Simulation summary

rev-vdW-DF2//r2SCAN+rVV10 gives the reaction Ru(EtCp)2 → C14H17Ru* + H* (by C-H scission; Ru(EtCp)2 = bis(ethylcyclopentadienyl)ruthenium) at a full inhibitor layer of acetylacetone (enol) (bound by Hacac → C5H7O2* + ½ H2; 2.7 per nm²) on bare Cu(111) (1.48 nm² cell) (remark: not checked against measurements; an unconfirmed saddle; the inhibitors move aside, over an unknown barrier) a transition-state energy relative to the separated reactants of 1.38 eV, a reaction barrier from the adsorbed state of 1.99 eV and a transition-state energy difference between the inhibited and uninhibited surfaces (inhibited − uninhibited, each at its best site) of 1.04 eV.
ωB97M-V//r2SCAN+rVV10 gives the reaction O-H* + Mo(cht)(CO)3 → O-Mo(CO)3(cht·H)* (Mo(cht)(CO)3 = tricarbonyl(cycloheptatriene)molybdenum) at a full inhibitor layer of bis(dimethylamino)dimethylsilane (bound by SiMe2(NMe2)2 + H* → SiC4H12N* + C2H7N; 2.1 per nm²), less one molecule per cell, on a-SiO2 with an OH site density of 4.1 sites/nm² (supercell area of 1.45 nm²) (remark: not checked against measurements; a lower path may exist; one patch of a glass that a learned potential made; the reference layer relaxed to a lower form; the slab has a lower form) a transition-state energy relative to the separated reactants of 0.70 eV, a reaction barrier from the adsorbed state of 1.59 eV and a transition-state energy difference between the inhibited and uninhibited surfaces (inhibited − uninhibited, each at its best site) of 0.67 eV.
optB88-vdW//r2SCAN+rVV10 predicts that the reaction [C5H13O2Si]* + Ru(tmm)(CO)3 → [C5H13O2Si]Ru(tmm)(CO)2* + CO (Ru(tmm)(CO)3 = tricarbonyl(trimethylenemethane)ruthenium) at a full inhibitor layer of trimethoxy(propyl)silane (bound by Si(nPr)(OMe)3 + H* → SiC5H13O2* + CH4O; 2.5 per nm²), less one molecule per cell, on amorphous HfO2 with 6.7 OH per nm² (1.19 nm² cell) (remark: not checked against measurements; an unconfirmed saddle; one patch of a glass that a learned potential made) has a transition-state energy relative to the separated reactants of 0.92 eV and a reaction barrier from the adsorbed state of 1.83 eV.
optB88-vdW//r2SCAN+rVV10 gives the reaction HfCp(OMe)3 → C8H13HfO3* + H* (by C-H scission; HfCp(OMe)3 = (cyclopentadienyl)trimethoxohafnium) at a full inhibitor layer of bis(dimethylamino)dimethylsilane (bound by SiMe2(NMe2)2 → SiC4H12N* + C2H6N*; 1.3 per nm²), less one molecule per cell, on clean W(110) (supercell area of 1.48 nm²) (remark: not checked against measurements) a transition-state energy relative to the separated reactants of -2.15 eV, a reaction barrier from the adsorbed state of 0.11 eV, a transition-state energy difference between the inhibited and uninhibited surfaces (inhibited − uninhibited, each at its best site) of 0.29 eV and an energy change of reaction from isolated reactants to adsorbed products of -3.20 eV.
optB88-vdW//r2SCAN+rVV10 gives the reaction [C4H9S]* + HfCpCl3 → Cl* + [C4H9S]Hf(C5H5)Cl2 (HfCpCl3 = trichloro(cyclopentadienyl)hafnium) at a full inhibitor layer of butanethiol (bound by BuSH → C4H9S* + ½ H2; 5.7 per nm²) on clean Ru(0001) (supercell area of 1.57 nm²) (remark: not checked against measurements; from a constrained structure, not a true saddle) a transition-state energy relative to the separated reactants of 4.01 eV and a reaction barrier from the adsorbed state of 4.66 eV.
r2SCAN+rVV10 predicts that the reaction Mo-[C3H7Si]* + MoCl5 → Mo-MoCl4* + [C3H7Si]Cl at a full inhibitor layer of trichloro(propyl)silane (bound by Si(nPr)Cl3 → SiC3H7* + 3 Cl*; 2.0 per nm²) on clean Mo(110) (supercell area of 1.54 nm²) (remark: not checked against measurements; a higher saddle may lie on the way; from a constrained structure, not a true saddle) has a transition-state energy relative to the separated reactants of -0.89 eV and a reaction barrier from the adsorbed state of 1.45 eV.
r2SCAN+rVV10 predicts that the reaction [C2H3O2]* + Ru(EtCp)2 → EtCp* + [C2H3O2]Ru(EtCp)* (Ru(EtCp)2 = bis(ethylcyclopentadienyl)ruthenium) at a full inhibitor layer of acetic acid (bound by AcOH + OH* → C2H3O2* + H2O; 5.4 per nm²) on amorphous Al2O3 with 7.2 OH per nm² (1.11 nm² cell) (remark: not checked against measurements; from a constrained structure, not a true saddle; one patch of a glass that a learned potential made; the reference layer relaxed to a lower form; the slab has a lower form) has a transition-state energy relative to the separated reactants of 4.35 eV.
rev-vdW-DF2//r2SCAN+rVV10 gives the reaction [C5H4N]* + MoO2Cl2 → Cl* + [C5H4N]MoO2Cl* at a full inhibitor layer of pyridine (bound by pyridine → C5H4N* + ½ H2; 4.5 per nm²) on bare TiN(100) slab (supercell area of 1.78 nm²) (remark: not checked against measurements; from a constrained structure, not a true saddle; the top may be a constrained point on the way into the layer) a transition-state energy relative to the separated reactants of 1.35 eV.
optB88-vdW//r2SCAN+rVV10 gives the reaction [C2H2N3]* + HfCl4 → Cl* + [C2H2N3]HfCl3 at a full inhibitor layer of 1,2,4-triazole (bound by triazole + NH2* → C2H2N3* + NH3; 3.4 per nm²) on a-Si3N4 with an areal density of 4.3 per nm² for NH2 and 4.3 per nm² for NH (supercell area of 1.16 nm²) (remark: not checked against measurements; its edge-sharing tetrahedra may be unusually reactive; one patch of a glass that a learned potential made; the slab has a lower form) a transition-state energy relative to the separated reactants of 0.54 eV, a reaction barrier from the adsorbed state of 2.08 eV, an energy change of reaction from isolated reactants to adsorbed products of -0.72 eV and an overall energy change of reaction from isolated reactants to isolated products of 0.26 eV.
rev-vdW-DF2//r2SCAN+rVV10 gives the reaction O-[C4H12NSi]* + Ti(NMe2)4 → O-Ti(NMe2)3* + [C4H12NSi]NMe2* (Ti(NMe2)4 = tetrakis(dimethylamido)titanium) at a full inhibitor layer of bis(dimethylamino)dimethylsilane (bound by SiMe2(NMe2)2 + H* → SiC4H12N* + C2H7N; 2.0 per nm²) on a-TiO2 with an OH site density of 4.1 sites/nm² (supercell area of 1.46 nm²) (remark: not checked against measurements; from a constrained structure, not a true saddle; one patch of a glass that a learned potential made; the true top may be higher) a transition-state energy relative to the separated reactants of 0.61 eV and a reaction barrier from the adsorbed state of 1.38 eV.
optB88-vdW//r2SCAN+rVV10 predicts that the reaction MoO2Br2 → MoOBr2* + O* on bare C54-TiSi2(001) (1.57 nm² cell) (remark: r2SCAN+rVV10 missed its lab check on barriers; a higher saddle may lie on the way; other bonds change too; the slab has a lower form) has a transition-state energy relative to the separated reactants of -5.17 eV.